Computed values

[r²SCAN+rVV10] Tl2YInCl6 in #146: distance to the next valence band = 1.10 eV
[DFT (r2SCAN)] Hf4RhPd in #65: width of hyperbolic range = 0.00 eV, mean interband ε2 from 800 to 2500 nm = 32
[r²SCAN+rVV10] orthorhombic Ga2Se3: mean Bader basin volume (Ga) = 14.6 Å³, mean Bader basin volume (Se) = 31.3 Å³
[DFT (r2SCAN)] Fe3PtP4 in #6: magnetic moment = 0.1 μB/atom
[r²SCAN+rVV10] PrTbH2Br4 in P-6m2: volume = 23 Å³/atom
[DFT (r2SCAN)] Sc4Ru3Pt in #166: elastic constant (C11) = 242 GPa, elastic constant (C12) = 107 GPa, elastic constant (C13) = 116 GPa, elastic constant (C33) = 237 GPa, elastic constant (C44) = 78.0 GPa, elastic constant (C14) = 12.7 GPa
[DFT (r2SCAN)] Y2Rh5P2 in #123: nearest neighbours (Rh–P) = 2.28 Å, nearest neighbours (Y–Rh) = 2.88 Å
[r²SCAN+rVV10] Am2OI3 in #12: electrons per atom (filled shells, I 5p) = 5.1, band centre from the Fermi level (filled shells, I 5p) = -2.99 eV